r2SCAN+rVV10 run on Fm-3m LiCl(100) on Pna21 ZnCl2(100) finished: W_sep = 0.389 J/m2, d_min (film–substrate) = 2.32 Å, interfacial dipole energy = -1.37 eV